a-InGaZnO<sub>4</sub> cooled at a rate of 270 × 10¹² K/s, mean spectrum of 32 random O atoms, defect-free, 1 eV broadening, energy scale calibrated to ZnO's measured peak / r2SCAN with a full core hole (remark: not checked against measurements; a learned potential made the glass) / cross-section at the top of the only O K-edge NEXAFS peak: 0.92 Mb